Calculated properties

reaction Ru(EtCp)(dmpd)* → Ru(CH3C(CH)CHC(CH2)CH3)(EtCp)* + H* on Ru(0001) precovered with 3.8 NH per nm², 1.59 nm² cell, dmpd: 2,4-dimethylpentadienyl by r2SCAN+rVV10//rev-vdW-DF2 (remark: the same calculation in rev-vdW-DF2 missed its lab check on clean surfaces' barriers) -> E_TS − E_IS, with the adsorbed reactant as initial state 0.57 eV, ΔE_a,app (covered − clean), with gas-phase reference states 0.92 eV
Zn substituting for one Si atom at a depth of 3.2 Å in Si-terminated Mo3Si(110) by r2SCAN+rVV10 on rescaled rev-vdW-DF2 geometries (remark: the same calculation in rev-vdW-DF2 missed its lab check on pure metals) -> reaction energy ΔE for host + Zn(s) → Zn-substituted host + Si(s) 1.12 eV
substitutional Al on the Te site in freestanding 2H-MoTe2 monolayer by HSE06 (remark: such sites, shapes and spins missed their lab check) -> shortest Al–Mo bond length, charge state +1 2.55 Å, Bader partial charge on the Al atom, cell charge +1 1.08 e, total spin magnetisation (q = 0) 1 μ_B, shortest Al–Mo bond length, charge state 0 2.49 Å, Bader partial charge on the Al atom, cell charge 0 1.26 e, total spin magnetisation (q = -1) 0.0 μ_B
H-covered diamond(001)-2×1, neutral N atom on C's site, 1.01 nm² cell by r2SCAN+rVV10 (remark: this method missed its lab check; a carrier lies partly on the slab's underside; its electronic state is in doubt) -> ΔE_seg (L9 → L1, surface layer), <0 favourable -0.48 eV, segregation energy from layer 9 to layer 4 (beneath a dimer row), negative if favorable -0.02 eV
B substituting for Si at the (101) twin boundary in C54 TiSi2, one solute atom per 0.80 nm², with a the shortest axis and c the longest by r2SCAN (remark: not checked against measurements; the host has moments that may be an artifact) -> Rice-Wang embrittlement energy per solute atom, signed negative for embrittlers and positive for cohesion enhancers, solute not redistributed after cleavage -0.33 eV, ΔW_sep per unit area, no solute redistribution after cleavage -0.07 J/m^2, solute segregation energy to the free surface of TiSi2, substitutional bulk reference, no migration to another surface site after cleavage (negative favours segregation) -1.10 eV
low-density a-InGaZnO4 (ρ = 5.24 g/cm³), O atom (bonded to 2 In and 1 Ga at 1.85 to 2.20 Å), defect-free, quenched sample 2 by r2SCAN (remark: such values missed their lab check; a learned potential made the glass) -> ¹⁷O quadrupolar coupling constant C_Q 5.02 MHz, EFG asymmetry parameter η 0.60
hydrogenated amorphous silicon nitride (SiN:H) with 20% H (modelled as Si44N62H26), reaction Si-N + H2O → Si-OH + H-N of one molecule with one Si-N bond, mean over 3 typical bonds by rev-vdW-DF2 on r2SCAN+rVV10 geometries (remark: barely checked against measurements; the glass is a bond-switching model; probably about 0.2 eV too low, to judge by coupled cluster on molecules; many such bonds gave no path; at some sites the attacked bond doesn't fully break) -> E_act with respect to the molecule's most favorable state next to the bond 1.91 eV
cleavage of Ti(CH3)Cl* into TiCl* and CH3* on γ-TiAl(110) terminated by Al by harmonic transition-state theory on optB88-vdW//rev-vdW-DF2 (remark: the same calculation in rev-vdW-DF2 missed its lab check on barriers) -> decadic logarithm of the forward rate coefficient in s⁻¹ at 200 °C 2.5, decadic logarithm of the forward rate coefficient in s⁻¹ at 300 °C 4.5, decadic logarithm of the forward rate coefficient in s⁻¹ at 400 °C 5.9, lg(k_rev/s⁻¹) at 300 °C, site-normalised, unit coverages 8.9